We ran DFT-r2SCAN on M-type erbium tantalate and found that its minimum Ta–O interatomic distance is 1.86 Å and its minimum Er–O interatomic distance is 2.27 Å.
When CuInHfTe3 in Cmcm, no. 63 is calculated with r²SCAN+rVV10, the minimum Cu–Te interatomic distance is 2.58 Å, the minimum Hf–Te interatomic distance is 2.89 Å and the minimum In–Te interatomic distance is 3.35 Å.
When Ca3ZnAl4 in Pmmn is calculated with DFT-r2SCAN, the minimum Zn–Al interatomic distance is 2.58 Å and the minimum Ca–Zn interatomic distance is 2.91 Å.
When Y2ScMgC in P4/mmm is calculated with DFT-r2SCAN, the minimum Sc–C interatomic distance is 2.27 Å, the minimum Y–C interatomic distance is 2.52 Å and the minimum Y–Mg interatomic distance is 3.39 Å.
We ran DFT-r2SCAN on ZnGa4Al4 in I4/mmm, no. 139 and found that its minimum Zn–Ga interatomic distance is 2.82 Å and its distance between nearest aluminum atoms is 2.83 Å.
We ran DFT-r2SCAN on KCo2Se3 in P21/m, no. 11 and found that its minimum Co–Se interatomic distance is 2.35 Å and its minimum K–Se interatomic distance is 3.30 Å.
We ran DFT-r2SCAN on SrCa2Pt9 in R-3m, no. 166 and found that its distance between nearest platinum atoms is 2.68 Å, its minimum Ca–Pt interatomic distance is 3.10 Å and its minimum Sr–Pt interatomic distance is 3.13 Å.
We ran r²SCAN+rVV10 on BiSb2 in P-3m1 and found that its distance between nearest antimony atoms is 2.94 Å and its minimum Bi–Sb interatomic distance is 2.99 Å.
When Ba3In8Sn3 in Immm, no. 71 is calculated with DFT-r2SCAN, the distance between nearest indium atoms is 2.91 Å, the minimum In–Sn interatomic distance is 3.02 Å, the minimum Ba–Sn interatomic distance is 3.63 Å and the minimum Ba–In interatomic distance is 3.67 Å.
We ran DFT-r2SCAN on Na6AuF12 in P-1 and found that its minimum Au–F interatomic distance is 1.91 Å, its distance between nearest fluorine atoms is 2.01 Å and its minimum Na–F interatomic distance is 2.16 Å.
When Cs6O(AsO4)Br in F-43m is calculated with r²SCAN+rVV10, the minimum As–O interatomic distance is 1.70 Å, the minimum Cs–O interatomic distance is 2.80 Å and the minimum Cs–Br interatomic distance is 4.10 Å.
When La2Rh3Al9 in C2/c, no. 15 is calculated with DFT-r2SCAN, the minimum Rh–Al interatomic distance is 2.60 Å and the minimum La–Al interatomic distance is 3.09 Å.